{"formula": "cubic tungsten(VI) oxide", "case": "neutral vacant oxygen site (Va(O)), 32-atom cell, W-rich", "xc": "r²SCAN", "remark": "doubtful: it includes the strain energy of another functional's geometry", "ΔEf [eV]": 0.62}
{"formula": "Ge1 N4 Si2", "sg": "Pm, No. 6", "case": "neutral vacant nitrogen site (Va(N)) (site 7 of 8), 28-atom cell, from the pure elements", "xc": "GGA-PBEsol", "ΔEf [eV]": 2.58}
{"formula": "Al4 Ga1 In1 N6", "sg": "Cm, No. 8", "case": "neutral gallium interstitial (Gaᵢ), 24-atom cell, from the pure elements", "xc": "DFT-LDA", "remark": "doubtful: it includes the strain energy of another functional's geometry", "ΔEf [eV]": 7.62}
{"formula": "Mo5 N8 W3", "sg": "Cm, No. 8", "case": "neutral vacant nitrogen site (Va(N)) (site 3 of 6), 32-atom cell, from the pure elements", "xc": "GGA-PBE", "ΔEf [eV]": 1.55}
{"formula": "zinc-blende GaBi", "sg": "F-43m", "case": "neutral Bi interstitial, 32-atom cell, Ga-rich", "xc": "GGA-PBEsol", "ΔEf [eV]": 1.49}
{"formula": "Ge2 S1 Se1", "case": "neutral antisite sulfur on the selenium sublattice (S(Se)) in a sheet, 36-atom cell, from the pure elements", "xc": "PET-OMat-S (machine-learned potential)", "remark": "doubtful: it relaxed to a cell whose proportions differ from the given one's by over 8%", "ΔEf [eV]": -0.09}
{"formula": "Ge7 Sn1", "sg": "I4̄2m, No. 121", "case": "neutral vacant tin site (Va(Sn)), 32-atom cell, Sn-rich", "xc": "GGA-PBE", "ΔEf [eV]": 2.32}
{"formula": "C1 In1", "sg": "Fm3̄m, No. 225", "case": "neutral boron interstitial (Bᵢ), 32-atom cell, In-rich", "xc": "rev-vdW-DF2", "remark": "doubtful: it includes the strain energy of another functional's geometry", "ΔEf [eV]": -0.02}